DFT results

A surface In atom (bonded to 5 O, and to N of the adsorbate; 1.0 Å below the adsorbate-free surface's top heavy atom; one of 2 alike) beside intact adsorbed SiMe2(NMe2)2 on bare bixbyite In2O3(111) (coverage 0.56 per nm²) was studied in PBEsol ΔSCF on r2SCAN+rVV10 geometries (remark: its lab check passed, but had no case like this), where its In 3d5/2 chemical shift referenced to the substrate's own In 3d5/2 line equals 0.10 eV. Within r2SCAN ΔSCF on r2SCAN+rVV10 geometries, an In atom (bonded to 4 W of the surface) of reacted InCl3 (split into In (on W) and 3 × Cl (on W)) on clean (110) surface of tungsten (at a coverage of 0.88/nm²) (remark: not checked against measurements; other products may be lower) is found to have a shift in In 3d5/2 core ionisation energy (binding energy plus adsorbate-free surface work function) relative to indium attached to 3 Cl in InCl3 gas of -5.26 eV, an In 3d5/2 binding-energy shift excluding final-state relaxation, with the pre-adsorption surface work function added (reference: In bonded to 3 Cl in gas-phase InCl3) of -1.58 eV and a final-state (FS) term of the In 3d5/2 CLS (ref. In bound to 3 Cl in InCl3 gas, adsorbate-free surface WF added) of -3.68 eV.